vivianite-type Ni₃(PO₄)₂·8H₂O; r²SCAN+U+rVV10; electrons per atom (filled shells, Ni 3d): 8.2; band centre from the valence band top (filled shells, Ni 3d): -2.22 eV; electrons per atom (filled shells, H 1s): 0.4; band centre from the valence band top (filled shells, H 1s): -7.50 eV; electrons per atom (filled shells, P 3p): 1.1; band centre from the valence band top (filled shells, P 3p): -5.30 eV
Zr3RhIr2Zn3 [P-62m]; DFT (r2SCAN); electrons per atom (filled shells, Zn 3d): 9.9; band centre from the Fermi level (filled shells, Zn 3d): -7.25 eV
NiPd₂Sn₈ [No. 2]; DFT (r2SCAN); electrons per atom (filled shells, Sn 5p): 2.4; band centre from the Fermi level (filled shells, Sn 5p): -3.17 eV
ditantalum carbide (Ta₂C) [No. 62]; DFT (r2SCAN); electrons per atom (filled shells, Ta 5d): 3.8; band centre from the Fermi level (filled shells, Ta 5d): -2.96 eV; electrons per atom (filled shells, C 2p): 3.3; band centre from the Fermi level (filled shells, C 2p): -4.72 eV
Ce₂O(AsO₄)₂ [No. 64]; DFT (r2SCAN); electrons per atom (filled shells, As 4p): 1.1; band centre from the valence band top (filled shells, As 4p): -4.17 eV; electrons per atom (filled shells, O 2p): 4.8; band centre from the valence band top (filled shells, O 2p): -1.71 eV
Co2NiZnN [P4/mmm]; DFT (r2SCAN); electrons per atom (filled shells, N 2p): 4.4; band centre from the Fermi level (filled shells, N 2p): -7.26 eV
AgSeF₅ [No. 62]; r²SCAN+rVV10; electrons per atom (filled shells, Ag 4d): 10; band centre from the valence band top (filled shells, Ag 4d): -0.33 eV; electrons per atom (filled shells, Se 4p): 1.7; band centre from the valence band top (filled shells, Se 4p): -6.46 eV; electrons per atom (filled shells, F 2p): 5.4; band centre from the valence band top (filled shells, F 2p): -4.01 eV
NbNiCuZn [No. 216]; DFT (r2SCAN); electrons per atom (filled shells, Nb 4d): 4.8; band centre from the Fermi level (filled shells, Nb 4d): -2.57 eV; electrons per atom (filled shells, Ni 3d): 8.8; band centre from the Fermi level (filled shells, Ni 3d): -2.08 eV; electrons per atom (filled shells, Cu 3d): 9.7; band centre from the Fermi level (filled shells, Cu 3d): -3.47 eV
SrCaCd₂Pb₂ [No. 156]; DFT (r2SCAN); electrons per atom (filled shells, Cd 4d): 10; band centre from the Fermi level (filled shells, Cd 4d): -9.64 eV; electrons per atom (filled shells, Pb 6s): 1.8; band centre from the Fermi level (filled shells, Pb 6s): -9.23 eV; electrons per atom (filled shells, Pb 6p): 4.1; band centre from the Fermi level (filled shells, Pb 6p): -2.37 eV
PrPtSn [No. 189]; DFT (r2SCAN); electrons per atom (filled shells, Sn 5p): 2.8; band centre from the Fermi level (filled shells, Sn 5p): -3.11 eV
BaNiIn [No. 12]; DFT (r2SCAN); electrons per atom (filled shells, In 5p): 2.7; band centre from the Fermi level (filled shells, In 5p): -1.69 eV
LaY₂Ag₄Sn₄ [No. 71]; DFT (r2SCAN); electrons per atom (filled shells, Ag 4d): 9.8; band centre from the Fermi level (filled shells, Ag 4d): -5.22 eV; electrons per atom (filled shells, Sn 5s): 1.4; band centre from the Fermi level (filled shells, Sn 5s): -7.74 eV; electrons per atom (filled shells, Sn 5p): 3.2; band centre from the Fermi level (filled shells, Sn 5p): -2.53 eV